Calculated properties

We ran GGA-PBEsol on Y_C in 4H-carborundum (4H polytype, quasi-cubic (k) C site, charge +3, Y relaxed off the site, like an interstitial beside a vacancy) (remark: from a small supercell, whose images affect the defect strongly) and found that its interatomic distance between Y and the closest of the silicon atoms neighboring it or its unrelaxed position is 2.36 Å, its yttrium–silicon separation (2nd closest Si atom neighbouring Y or its initial position) is 2.39 Å, its distance r(Y–C) to the 2 nearest C atoms adjacent to Y or to its site before relaxation is 2.42 Å and its interatomic distance between Y and the 3rd through 4th nearest of the silicon atoms neighboring it or its unrelaxed position is 2.74 Å.